Computed values

Q: What does r²SCAN give for a Zn atom (bonded to 4 O; 2.62 Å from the defect) at an O vacancy holding one H (charge +1; as H on metal; the missing O was bonded to 1 Ga and 3 Zn; nearest metals Ga at 1.8 Å, Zn at 2.1 Å, Zn at 2.6 Å, Zn at 2.8 Å and Ga at 3.2 Å) in amorphous Ga-Zn mixed oxide with a molar Ga-to-Zn ratio of 1:5 (remark: not checked against measurements; a learned potential made the glass; without the cell's charged background, about 0.2 eV higher per unit of positive charge; with the core hole its sign may differ)?
A: The initial-state chemical shift of the Zn 1s binding energy from its mean in the defect-free film is 0.62 eV and the initial-state zinc 1s core-electron binding energy minus that of the same atom without the defect is 0.26 eV.

Task: estimate the HSE result for a Fe–S defect pair (Fe_Ga–S_O) in β-Ga2O3 (charge +2, spin 5/2, on the O site with 3 Ga at a mean 1.91 Å and the Ga site with 6 O at a mean 2.00 Å, about C1 symmetry, nucleus: Ga with 4 O at 1.84 to 1.86 Å, 3.37 Å from the atom with the most spin) (remark: the isotropic part lacks core polarization).
Answer: gallium-69 contact hyperfine constant 6.86 MHz and ⁶⁹Ga anisotropic hyperfine parameter b (A∥ = a + 2b) 0.86 MHz

Task: estimate the ωB97M(2) with measured sublimation enthalpies result for the reaction W(CO)6(g) + 18 H2(g) → W(s) + 6 CH4(g) + 6 H2O(g) (remark: the same calculation in ωB97M-V missed its lab check).
Answer: enthalpy change of the reaction at 298 K -9.68 eV

Task: estimate the r2SCAN ΔSCF on r2SCAN+rVV10 geometries result for a C atom (in C4H13N2Si; bonded to 3 H and N; one of 4 alike) of the adsorbed product of the step Si-H* + SiH(NMe2)3 → Si-SiH(NMe2)2* + HNMe2 on hydrogen-passivated Si0.5Ge0.5(100)-2×1 surface (one H on each dimer atom) (coverage 0.82 per nm²) (remark: not checked against measurements; one random arrangement of the alloy; the product may have lower forms).
Answer: C 1s binding energy shift with respect to C bound to 3 H and one N in gaseous tris(dimethylamino)silane -0.72 eV, initial-state contribution to the C 1s core-level shift relative to C bonded to 3 H and N in gas-phase SiH(NMe2)3 0.52 eV and final-state component of the C 1s XPS shift relative to C with 3 H and N neighbors in gaseous tris(dimethylamino)silane -1.24 eV

Q: What does PBE0-D4//rev-vdW-DF2 give for gaseous AlC12H26NO3 in the saturated vapor over solid Al2(C11H23NO3)2(Me)2 (C11H23NO3 has SMILES COCCN(CC(C)(C)[O-])CC(C)(C)[O-]) (molecular crystal, space group P-1, 1 formula unit per primitive cell) (remark: the same calculation in rev-vdW-DF2 missed its lab check on differences between like compounds; melting and decomposition are ignored; this method overstates metal-organics' vapor pressures, on average over tenfold)?
A: The y_i at T_sat(1 Torr) is 6.1e-05.

Q: What does optB88-vdW//rev-vdW-DF2 give for the reaction CH3OH* → CH3* + OH* on Ru(0001) precovered with 1.3 cod per nm² (1.59 nm² cell, cod: 1,5-cyclooctadiene) (remark: the same calculation in rev-vdW-DF2 missed its lab check on clean surfaces' barriers)?
A: The forward barrier E_a,fwd, referenced to the adsorbed reactant is 1.57 eV, the reverse reaction barrier with respect to separately adsorbed products is 2.12 eV and the transition-state energy referenced to the vapor-phase reactant is 0.92 eV.

Task: estimate the r2SCAN+rVV10 result for the reaction O-H* + O-Pd(hfac)* → (O)2Pd* + Hhfac (later ligand exchange; following O-H* + Pd(hfac)2 → O-Pd(hfac)* + Hhfac; the grafted Pd is bonded to one O and one OH of the surface) on amorphous SiO2 with 4.1 OH per nm² (1.45 nm² cell) (remark: this method missed its lab check on barriers; may be largely strain; one patch of a glass that a learned potential made).
Answer: forward energy barrier from the beginning of the minimum-energy path 1.39 eV and E_a,rev (from adsorbed products) 0.08 eV

Q: What does ωB97M-V//ωB97X-D3(BJ) give for the gas-phase abstraction Si(OCH3)4 + OH → Si(OCH2)(OCH3)3 + H2O?
A: The reaction enthalpy ΔH_r (298 K) is -85.5 kJ/mol, the reaction free energy ΔG at 100 °C and 1 bar is -93.6 kJ/mol, the reaction free energy ΔG at 200 °C and 1 bar is -96.2 kJ/mol, the reaction free energy ΔG at 300 °C and 1 bar is -98.9 kJ/mol and the reaction free energy ΔG at 400 °C and 1 bar is -101.8 kJ/mol.

Q: What does r2SCAN+rVV10 give for a polar Pca2_1 Hf0.5Zr0.5O2(001) slab between the (110) faces of two molybdenum electrodes shorted together (8 cation planes thick, ordered alloy, bcc Mo strained to fit the film, abrupt single-domain model, polarization counted from cubic fluorite, polarized from bottom to top, with one added O atom in the top electrode, one per 79 Å², neutral cell) (remark: not checked against measurements)?
A: The post-relaxation distance from the extra O to its nearest Mo is 1.99 Å.

Task: estimate the PBE0-D3(BJ)/SMD//B3LYP-D4 with no outer waters result for the aqueous conversion of [Ce(H2PO4)2(H2O)6]⁺ (square antiprismatic, doublet, ligand bound by 2 phosphoryl O, protonated at phosphoryl O ×4) to [Ce(H2PO4)2(H2O)5]⁺ (pentagonal bipyramidal, doublet, ligand bound by 2 phosphoryl O, protonated at phosphoryl O ×4) (balanced by liquid water; ligand, in any protonation state: phosphate) (remark: not checked against measurements).
Answer: standard Gibbs energy change at 25 °C 13.3 kJ/mol

Q: What does r2SCAN ΔSCF give for an In atom (with a share of the trapped electrons; neighbours O at 2.17, 2.19, 2.26, 2.29 and 2.35 Å; nearest metal In at 2.95 Å; 2.68 Å from the defect) at interstitial H (charge -1; as a hydroxyl; nearest metals Ga at 2.4 Å, Ga at 2.5 Å, Zn at 2.5 Å, In at 2.7 Å and In at 2.7 Å) in amorphous indium gallium zinc oxide with an atomic ratio of In:Ga:Zn = 3:2:1 (remark: not checked against measurements; a learned potential made the glass; it may ionize in a larger cell; metals trap two of the electrons, and in HSE06 such forms are almost never as stable as charge +1; without the cell's charged background, about 0.2 eV higher per unit of positive charge)?
A: The E_B(In 3d) − ⟨E_B(In 3d, defect-free film)⟩ is -0.38 eV.

Q: What does PBEsol on r2SCAN geometries give for La on Si's site (3.9 Å into the amorphous SiO2 from the electrode's outer plane; nearest its centre are La at 0.0 Å, O at 2.2 Å and O at 2.2 Å) in a stack of metal-insulator-metal stack (amorphous SiO2, Mo(110) electrodes, O excess of 1.8 atoms/nm²) (remark: atoms' shifts narrowly missed their lab check; one small model of the interface; the stack has a lower, rebuilt form; includes a wider rearrangement of the stack; atoms move off their sites)?
A: The initial-state contribution to the defect-induced O 1s binding-energy shift ΔE_B of an individual atom 2.2 Å from the defect center (algebraically lower of 2 distinct shifts at that distance) is -1.77 eV, the defect-induced ΔE_B(O 1s) (initial state, one atom 2.2 Å from the defect center, higher of 2 distinct values there) is -1.64 eV, the initial-state O 1s binding energy shift due to the defect, for a single atom 2.3 Å from the defect centre is -1.63 eV, the defect-induced O 1s core-level binding energy shift (initial-state approximation, mean of 2 atoms at 2.7 Å from the defect centre) is 0.35 eV, the initial-state O 1s binding energy shift due to the defect, for a single atom 3.0 Å from the defect centre is 0.41 eV and the initial-state Si 2p binding energy shift due to the defect, for a single atom 3.1 Å from the defect centre is -0.97 eV.

Q: What does r2SCAN+rVV10 give for a bilayer of GaSe-type Ga2SSe (Se-Ga-Ga-S from the bottom) on GaSe with its upper layer shifted 5/12 of the cell's long diagonal from AbbA AccA stacking (sites lettered from the bottom, anions in capitals, strained to a common lattice, AbbA BaaB is at 1/3) (remark: not checked against measurements)?
A: The energy relative to AbbA BaaB stacking is 7.47 meV per unit cell, the spacing of the atomic planes bounding the van der Waals gap is 3.388 Å and the electrostatic potential jump from the vacuum below to the vacuum above is -221.9 mV.

Task: estimate the HSE06-D3(BJ)//r2SCAN+rVV10 result for the ligand transfer F* + B(OCH3)3 → OCH3* + BF(OCH3)2, which hands OCH3 to a top La atom (originally bonded to 9 F) on LaF3 surface with (0001) orientation (1.33 nm² cell) (remark: r2SCAN+rVV10 missed its lab check on barriers; a higher saddle may lie on the way; a lower path may exist; other bonds change too; the saddle covers only a later part of the step).
Answer: largest cumulative energy rise from any state to a later one on the reaction and desorption pathway 1.58 eV

Task: estimate the r2SCAN+rVV10 result for the polar Pca2₁ phase of Hf0.5Zr0.5O2 doped with C on 1.56% of anion sites and compensated by vacancies on 1.56% of O sites (stress-free, one quasi-random Hf16Zr16CO62 cell, uniform polarization reversal with oxygen crossing the cation planes, through Pbcm).
Answer: average anion displacement relative to the cations 0.750 Å and path-averaged effective charge of an anion -2.10 e

Task: estimate the r2SCAN on HSE06 geometries result for a F–Si defect pair (F_O–Si_Hf) in ordered Hf0.5Zr0.5O2 (space group Pc, #7) (polar orthorhombic phase, Hf and Zr in alternate (001) planes, charge 0, spin 1/2, on the O site with 2 Hf and 1 Zr at a mean 2.11 Å, about C1 symmetry, nucleus: Si with 3 O at 1.68 to 1.72 Å, part of the defect and with the most spin) (remark: this charge is never the stable one; the isotropic part lacks core polarization).
Answer: isotropic HFCC of ²⁹Si -1633 MHz and anisotropic part b of the silicon-29 hyperfine interaction (where A∥ = a + 2b) -57.4 MHz

Task: estimate the harmonic transition-state theory on r2SCAN+rVV10//rev-vdW-DF2 result for the reaction Hf(cyclo[C(CH2)CHCHCHCH])* → Hf* + cyclo[C(CH2)CHCHCHCH]* on Si-terminated HfSi(210) (axes b < c < a) (remark: the same calculation in rev-vdW-DF2 missed its lab check on barriers).
Answer: lg(k_fwd/s⁻¹) at 200 °C -20.4, lg(k_fwd/s⁻¹) at 300 °C -14.5, lg(k_fwd/s⁻¹) at 400 °C -10.4 and log10(k_rev/s⁻¹) at 300 °C, per site at unit coverages 4.5

Task: estimate the HISS result for a regular Si-Si bond with an added N atom near the SiO2/Si(001) interface (0.2 Å into the amorphous SiO2 from interface 2) (remark: one site in one model; its rebonding leaves an atom further out short of a bond; the same calculation in HSE06 missed its lab check).
Answer: (0/-1) charge transition level above the Si VBM 1.36 eV

Task: estimate the RPBE on r2SCAN geometries result for substitutional Sc on the Al site (Sc_Al) in AuAl2 (space group Fm-3m, #225) (rich limits set by the pure elements or spontaneous vacancies, ignoring other compounds) (remark: not checked against measurements).
Answer: solution energy of Sc under Au-rich conditions, relative to bulk Sc -0.78 eV and solution energy of Sc under Al-rich conditions, relative to bulk Sc -0.16 eV

Task: estimate the RPBE//r2SCAN+rVV10 result for the etch step (*Ge)2(*GeH)Ge(SH) + HF(g) + HF(g) → (*Ge)2GeF(SH) + *GeH2 + HF(g) (HF breaking the Ge-Ge dimer bond, with a second HF as the proton's relay) on Ge(100)-(2×1) with one SH and one H on each dimer, all SH on the same side of the dimer row (at a site where one Ge atom starts bonded to S at 2.26, Ge at 2.45, Ge at 2.46, Ge at 2.50 Å, 1.28 nm² cell) (remark: r2SCAN+rVV10 missed its lab check on barriers; the relay never takes the proton).
Answer: E_a from the adsorbed state 1.52 eV, apparent activation barrier relative to the separated reactants 1.29 eV and E_a,rev (from the adsorbed products) 1.22 eV

Q: What does PBE0-D3(BJ)/SMD//B3LYP-D4 give for the aqueous-phase oxidation of SiF-Si at its Si-Si bond (corner site, H-passivated Si10 cluster, (111) model) by H2O2 with HF (3 further explicit waters, etchant at 1 mol/L, its parts already together, multistep oxidation) (remark: this method missed its lab check; the change with temperature is unreliable)?
A: The base-10 logarithm of the per-bond Eyring rate in s⁻¹ at 80 °C and a pre-associated etchant concentration of 1 mol L⁻¹ is 0.2.

Q: What does CCSD(T) with measured sublimation enthalpies give for the reaction Ir(cod)Cp(g) + 33/2 O2(g) → Ir(s) + 13 CO2(g) + 3/2 H2(g) + 7 H2O(g) (cod: 1,5-cyclooctadiene)?
A: The enthalpy change of the reaction at 298 K is -72.23 eV.

Q: What does dielectric-dependent range-separated hybrid r2SCAN give for Ti-for-Se substitution in a freestanding monolayer of InSe (remark: the same atoms are lower as another defect; such values missed their lab check)?
A: The transition level ε(1+/0) measured from the VBM is 1.34 eV, the transition level ε(1+/0) measured down from the CBM is 1.84 eV, the charge-state transition energy E(+1/0) on the absolute vacuum scale is -5.61 eV, the transition level ε(0/1−) measured from the VBM is 2.77 eV, the transition level ε(0/1−) measured down from the CBM is 0.41 eV and the charge-state transition energy E(0/-1) on the absolute vacuum scale is -4.17 eV.

Q: What does r2SCAN+rVV10 give for the reaction 1/2 N2(g) → N(surface) on clean Mo(211) surface after uptake of 8.3 N atoms/nm² (0.97 nm² cell) (remark: this method missed its lab check; a rebuilt layer, which a real surface needn't reach; r2SCAN+rVV10's magnetism here may be an artefact)?
A: The avg. reaction energy, zero to current coverage is -1.70 eV and the incremental reaction energy, averaged from 6.2 per nm² up to this coverage is -1.73 eV.